gaseous Ru(CO)(tBu-dad), name: carbonyl(1,4-di-tert-butyl-1,4-diazabutadiene)ruthenium by r2SCAN-D4//ωB97X-D3(BJ) (remark: not checked against measurements) => vertical detachment energy (VDE) of the anion 1.45 eV
gaseous CrO2(NEtMe)2, name: bis(ethylmethylamido)dioxochromium by B2GP-PLYP-D3(BJ)//ωB97X-D3(BJ) (remark: not checked against measurements; the double hybrid and the other functionals disagree; spin-contaminated; an electronic state is unsure) => vertical detachment energy (VDE) of the anion 3.87 eV